First-principles data

Calculations on Zr2NiCu3Si4 [P-4m2, #115] with DFT (r2SCAN) yield a closest Cu–Si contact distance of 2.28 Å, a closest Ni–Si contact distance of 2.28 Å, a shortest Si–Si distance of 2.30 Å and a closest Zr–Si contact distance of 2.88 Å.
With DFT (r2SCAN), we obtain for LaPdSn3 [Pmn21, #31] a closest Pd–Sn contact distance of 2.62 Å and a closest La–Sn contact distance of 3.22 Å.
With r2SCAN+rVV10, we obtain for Tl2TcBr4Cl2 [C2/m, #12] a closest Tc–Cl contact distance of 2.35 Å, a closest Tc–Br contact distance of 2.52 Å and a closest Tl–Cl contact distance of 3.25 Å.
Calculations on C10H2Ag4O8 [P21/c, #14] with r2SCAN+rVV10 yield a closest H–C contact distance of 1.09 Å, a closest C–O contact distance of 1.25 Å, a shortest C–C distance of 1.39 Å and a closest Ag–O contact distance of 2.23 Å.
Calculations on TaNi2 [I4/mmm, #139] with DFT (r2SCAN) yield a closest Ta–Ni contact distance of 2.58 Å.
Calculations on Cs2RbBi2 [C2/c, #15] with r2SCAN+rVV10 yield a shortest Bi–Bi distance of 2.96 Å, a closest Cs–Bi contact distance of 3.80 Å and a closest Cs–Rb contact distance of 4.00 Å.
With DFT (r2SCAN), we obtain for HgAuO2 [P-1, #2] a closest Au–O contact distance of 2.00 Å and a closest Hg–O contact distance of 2.12 Å.
Calculations on AgB2AsO6 [C2/c] with r2SCAN+rVV10 yield a closest B–O contact distance of 1.37 Å, a closest As–O contact distance of 1.65 Å and a closest Ag–O contact distance of 2.25 Å.
Calculations on Y2Co3ZnGe4 [P-4m2] with DFT (r2SCAN) yield a closest Co–Ge contact distance of 2.29 Å, a closest Zn–Ge contact distance of 2.51 Å and a closest Y–Ge contact distance of 3.07 Å.
With DFT (r2SCAN), we obtain for Fr2CaH4 [I4/mmm] a closest Ca–H contact distance of 2.29 Å and a closest Fr–H contact distance of 3.26 Å.
Calculations on RbPdHBr6 [P-1, #2] with r2SCAN+rVV10 yield a closest H–Br contact distance of 1.71 Å, a closest Pd–Br contact distance of 2.48 Å and a closest Rb–Br contact distance of 3.55 Å.
Calculations on PrRh3C [Pm-3m] with DFT (r2SCAN) yield a closest Rh–C contact distance of 2.11 Å and a closest Pr–Rh contact distance of 2.98 Å.
With DFT (r2SCAN), we obtain for Sr2Ag6InGa [C2/m] a closest Ag–Ga contact distance of 2.59 Å, a closest Ag–In contact distance of 2.75 Å and a closest Sr–Ag contact distance of 3.36 Å.
With DFT (r2SCAN), we obtain for Rb3CuO3 [P-1, #2] a closest Cu–O contact distance of 1.83 Å and a closest Rb–O contact distance of 2.71 Å.
With DFT (r2SCAN), we obtain for SrIrSiN [P4/nmm, #129] a closest Si–N contact distance of 1.68 Å, a closest Ir–Si contact distance of 2.37 Å and a closest Sr–N contact distance of 2.54 Å.
Calculations on LaYBiTe [R3m, #160] with r2SCAN+rVV10 yield a closest Y–Bi contact distance of 3.12 Å, a closest Y–Te contact distance of 3.14 Å and a closest La–Bi contact distance of 3.24 Å.
Calculations on Y3Zn4Sn2 [C2/m, #12] with DFT (r2SCAN) yield a shortest Zn–Zn distance of 2.49 Å, a closest Zn–Sn contact distance of 2.68 Å and a closest Y–Zn contact distance of 2.97 Å.
With DFT (r2SCAN), we obtain for ScZr2TiO [P4/mmm, #123] a closest Sc–O contact distance of 2.16 Å, a closest Zr–O contact distance of 2.27 Å and a closest Zr–Ti contact distance of 3.13 Å.
Calculations on NaLiNpSe3 [P21/m] with r2SCAN+rVV10 yield a closest Li–Se contact distance of 2.68 Å, a closest Np–Se contact distance of 2.70 Å and a closest Na–Se contact distance of 2.90 Å.
With DFT (r2SCAN), we obtain for ZrNi2Pd [P4/mmm, #123] a closest Ni–Pd contact distance of 2.69 Å and a closest Zr–Ni contact distance of 2.69 Å.
With DFT (r2SCAN), we obtain for Sc3Zr2Bi3 [P63/mcm, #193] a closest Sc–Bi contact distance of 2.92 Å and a shortest Zr–Zr distance of 2.96 Å.
With DFT (r2SCAN), we obtain for Mg2Pd5Sb [Pbam, #55] a closest Pd–Sb contact distance of 2.67 Å and a closest Mg–Pd contact distance of 2.68 Å.
Calculations on Y2Rh5SiB2 [P4/mbm] with DFT (r2SCAN) yield a closest Rh–B contact distance of 2.26 Å, a closest Rh–Si contact distance of 2.64 Å and a closest Y–B contact distance of 2.66 Å.
Calculations on Ca2AgGa5 [Cmcm, #63] with DFT (r2SCAN) yield a closest Ag–Ga contact distance of 2.54 Å, a shortest Ga–Ga distance of 2.56 Å, a closest Ca–Ga contact distance of 3.10 Å and a closest Ca–Ag contact distance of 3.24 Å.